Calculated properties

Within DFT-LDA, AlCuHg$_{2}$S$_{4}$ (space group #82) (remark: doubtful: the gap is so narrow that the bands may be inverted) is found to have a m$_{h}$* (harmonic average over directions) of 0.168 m₀.

Within r²SCAN, Ba4SbBiO (space group I4mm) is found to have a conduction-band effective mass of 0.23 m₀.